DFT results

Within HSE12s, MgTaGe (space group P4/nmm) is found to have a calculated bandgap energy of 0.00 eV.